Computed values

formula; symmetry; system; method; remark; ²⁵Mg NQCC [MHz]; Voronoi spin population of the atom [electrons]
B1 magnesia; -; C on the O site, charge +3, spin 1/2, about Cs symmetry, nucleus: Mg with 5 O at 1.88 to 2.32 Å and 1 C at 1.97 Å, 1.97 Å from the atom with the most spin; r2SCAN on HSE06 geometries; this charge is never the stable one; 9.93; 0.062
wurtzite ZnO; P63mc; Mg on Zn's site next to a vacancy of Zn, charge -1, spin 1/2, about Cs symmetry, nucleus: Mg with 4 O at 1.88 to 1.98 Å, part of the defect, 3.36 Å from the atom with the most spin; r2SCAN on HSE06 geometries; -; -6.71; 0.000